Computed values

According to r2SCAN+rVV10, the reaction BCl3(g) → BCl2* + Cl* (dissociative adsorption) at two neighbouring atoms of a step's edge (bare Si and bare Si) on otherwise H-covered Si(001)-2×1 with unrebonded SB steps (4.73 nm² cell) has a B-Si internuclear distance across the new bond in the optimized product structure of 2.01 angstrom and a Cl-Si internuclear distance across the new bond in the optimized product structure of 2.09 angstrom.